DFT results

DFT-r2SCAN run on AlIn3N4 in Cm, under biaxial strain of -2.25% in the (010) plane, other dimensions fixed finished: hole mass (harmonic mean over directions) = 0.371 m_e, energy relative to the unstrained cell = 17.57 meV/atom, mean in-plane stress, positive in tension = -8.881 GPa
DFT-PBEsol run on HfZr2TiO8 in Pm, (100) in-plane biaxial strain of -1.5% (remark: doubtful) finished: hole mass (harmonic mean over directions) = 1.397 m_e
DFT-r2SCAN run on GaAl2B3As6 in P3m1 finished: hole mass (harmonic mean over directions) = 0.255 m_e
DFT-PBEsol run on HZO in P-4m2, +2% axial strain in the [110] direction (remark: doubtful) finished: hole mass (harmonic mean over directions) = 1.476 m_e
DFT-PBEsol run on barium indium tantalate in P4/mmm (remark: doubtful) finished: hole mass (harmonic mean over directions) = 0.617 m_e
DFT-PBEsol run on β-quartz silicon dioxide, (10-10) in-plane biaxial strain of +1.5% (remark: doubtful) finished: hole mass (harmonic mean over directions) = 3.033 m_e
DFT-PBE run on spinel tin(IV) nitride in Fd-3m, pressurized to 6 GPa (remark: doubtful) finished: hole mass (harmonic mean over directions) = 0.827 m_e
DFT-PBE run on YSc2AlN4 in P2/m (remark: doubtful: the gap is so narrow that the bands may be inverted) finished: hole mass (harmonic mean over directions) = 0.307 m_e
LAK run on Cu2InGaO4 in C2/m, +2% axial strain in the [001] direction (remark: doubtful) finished: hole mass (harmonic mean over directions) = 2.663 m_e
WC run on YBiO2Te in I4mm finished: hole mass (harmonic mean over directions) = 0.371 m_e
GLLB-SC run on hafnium tetrachloride in P2/c (remark: doubtful) finished: hole mass (harmonic mean over directions) = 1.884 m_e
DFT-PBEsol run on In2GaAlS6 in P-6m2 finished: hole mass (harmonic mean over directions) = 0.798 m_e